Calculated properties

crystal; space group; theory; remark; E_mix (ref. In3Ga2AlAs6 and In3Ga2AlN6, both P3m1) [meV atom⁻¹]
In3Ga2AlAs3N3; P3m1; DFT (LDA); doubtful: it includes the strain energy of another functional's geometry; 239.9